Calculated properties

YPtGa2Al4 (space group P4/mmm) | DFT (r2SCAN) | Y 4d orbital occupancy per atom: 2.0 | barycentre of the filled part of the Y 4d band referenced to the Fermi energy: -2.70 eV | Pt 5d orbital occupancy per atom: 9.0 | barycentre of the filled part of the Pt 5d band referenced to the Fermi energy: -4.96 eV | Ga 4s orbital occupancy per atom: 1.0 | barycentre of the filled part of the Ga 4s band referenced to the Fermi energy: -7.55 eV
Ba3Fe2RuO9 (space group P63mc) | r2SCAN+U | Ba 5p orbital occupancy per atom: 5.9 | barycentre of the filled part of the Ba 5p band referenced to the Fermi energy: -11.01 eV | Fe 3d orbital occupancy per atom: 5.7 | barycentre of the filled part of the Fe 3d band referenced to the Fermi energy: -5.57 eV | Ru 4d orbital occupancy per atom: 5.5 | barycentre of the filled part of the Ru 4d band referenced to the Fermi energy: -4.74 eV
TiCuSn (space group I4/mmm) | DFT (r2SCAN) | Sn 5p orbital occupancy per atom: 3.2 | barycentre of the filled part of the Sn 5p band referenced to the Fermi energy: -3.10 eV
InNa5Cl6 (space group C2/m, No. 12) | r2SCAN+rVV10 | In 5s orbital occupancy per atom: 1.9 | band center ε_5s − E_VBM of occupied In states: -2.06 eV | In 5p orbital occupancy per atom: 0.9 | Cl 3p orbital occupancy per atom: 5.7 | band center ε_3p − E_VBM of occupied Cl states: -2.94 eV
Zr4YN4 (space group I4/m, No. 87) | DFT (r2SCAN) | Y 4d orbital occupancy per atom: 2.0 | barycentre of the filled part of the Y 4d band referenced to the Fermi energy: -2.59 eV | Zr 4d orbital occupancy per atom: 2.5 | barycentre of the filled part of the Zr 4d band referenced to the Fermi energy: -3.51 eV | N 2p orbital occupancy per atom: 4.1 | barycentre of the filled part of the N 2p band referenced to the Fermi energy: -5.04 eV
ZnInGa6 (space group P4/mmm) | DFT (r2SCAN) | Zn 3d orbital occupancy per atom: 10 | barycentre of the filled part of the Zn 3d band referenced to the Fermi energy: -7.79 eV | In 5s orbital occupancy per atom: 1.1 | barycentre of the filled part of the In 5s band referenced to the Fermi energy: -4.75 eV | In 5p orbital occupancy per atom: 1.7 | barycentre of the filled part of the In 5p band referenced to the Fermi energy: -4.70 eV
C8H18N2O9 (space group P2/c) | r2SCAN+rVV10 | N 2p orbital occupancy per atom: 3.9 | band center ε_2p − E_VBM of occupied N states: -6.49 eV
BiAu4Y (space group F-43m, No. 216) | DFT (r2SCAN) | Bi 6p orbital occupancy per atom: 3.6 | barycentre of the filled part of the Bi 6p band referenced to the Fermi energy: -3.09 eV
In4Au4Ca3 (space group Immm, No. 71) | DFT (r2SCAN) | Au 5d orbital occupancy per atom: 9.7 | barycentre of the filled part of the Au 5d band referenced to the Fermi energy: -4.96 eV | In 5s orbital occupancy per atom: 1.4 | barycentre of the filled part of the In 5s band referenced to the Fermi energy: -5.64 eV | In 5p orbital occupancy per atom: 2.5 | barycentre of the filled part of the In 5p band referenced to the Fermi energy: -2.97 eV
BaCl2·2H2O (space group P21/c, No. 14) | DFT (r2SCAN) | Ba 5p orbital occupancy per atom: 6.0 | band center ε_5p − E_VBM of occupied Ba states: -10.09 eV | O 2p orbital occupancy per atom: 5.1 | band center ε_2p − E_VBM of occupied O states: -3.76 eV | H 1s orbital occupancy per atom: 0.4 | band center ε_1s − E_VBM of occupied H states: -6.49 eV
Sm4O4Se3 (space group Amm2, No. 38) | DFT (r2SCAN) | Sm 5d orbital occupancy per atom: 1.4 | band center ε_5d − E_VBM of occupied Sm states: -3.51 eV | O 2p orbital occupancy per atom: 4.9 | band center ε_2p − E_VBM of occupied O states: -3.29 eV | Se 4p orbital occupancy per atom: 4.5 | band center ε_4p − E_VBM of occupied Se states: -2.34 eV
Na2Sr3ZrO6 (space group C2/m) | DFT (r2SCAN) | Zr 4d orbital occupancy per atom: 1.8 | band center ε_4d − E_VBM of occupied Zr states: -1.99 eV | O 2p orbital occupancy per atom: 5.2 | band center ε_2p − E_VBM of occupied O states: -1.07 eV